DFT results

## 4Ha-tantalum diselenide, Sr_Ta center (site 3 of 3), sublattice concentration 1/16
HSE06+D3(BJ) results
DOS near E_F (about ±0.4 eV): 0.456 states/eV per atom

## Nb8Mn3Fe5 [Pm-3m]
PBEsol results
DOS near E_F (about ±0.4 eV): 0.872 states/eV per atom
spin polarization ratio near the Fermi energy: 42.53 %
polycrystalline shear modulus in the Voigt-Reuss-Hill approximation: 68.54 GPa
VRH-averaged elastic modulus E: 186.7 GPa
elastic stiffness coefficient c11: 339.5 GPa
elastic stiffness coefficient c12: 168.6 GPa

## RhCo2Ni3Al6 [No. 99], Ge_Al center (site 4 of 6), sublattice concentration 1/24
r2SCAN results
DOS near E_F (about ±0.4 eV): 0.393 states/eV per atom
spin polarization ratio near the Fermi energy: 8.14 %
largest local magnetic moment (spin contribution): 0.701 μ_B

## tin sesquiselenide (Sn2Se3) [No. 166], neutral V_Se center (3-fold site), supercell size: 35 atoms
LDA results
DOS near E_F (about ±0.4 eV): 0.382 states/eV per atom